Simulation summary

## Eu2PdSi3 in P6/mmm
r2SCAN meta-GGA results
unscreened plasma energy of free electrons: 2.34 eV
least unscreened plasma energy over polarisations: 2.18 eV
lowest plasmon: 14.55 eV
sunlight absorbed by an opaque piece: 55 %
daylight through a 10 nm film: 34 %
width of hyperbolic range: 0.00 eV

## orthorhombic Ge1 In5 La2 in Pbam
r2SCAN meta-GGA results
unscreened plasma energy of free electrons: 4.58 eV
least unscreened plasma energy over polarisations: 4.52 eV
lowest plasmon: 12.30 eV
plasmonic quality −ε1/ε2 at 633 nm: 0.83
sunlight absorbed by an opaque piece: 27 %
daylight through a 10 nm film: 22 %

## orthorhombic Mg5 Pd2 in Ibam
r2SCAN meta-GGA results
unscreened plasma energy of free electrons: 6.29 eV
least unscreened plasma energy over polarisations: 5.70 eV
lowest plasmon: 10.17 eV
plasmonic quality −ε1/ε2 at 633 nm: 2.4
sunlight absorbed by an opaque piece: 17 %
daylight through a 10 nm film: 38 %

## monoclinic Ca1 Mg11 Rh1 in C2/m
r2SCAN meta-GGA results
unscreened plasma energy of free electrons: 4.35 eV
least unscreened plasma energy over polarisations: 4.04 eV
lowest plasmon: 10.87 eV
plasmonic quality −ε1/ε2 at 633 nm: 1.1
sunlight absorbed by an opaque piece: 23 %
daylight through a 10 nm film: 27 %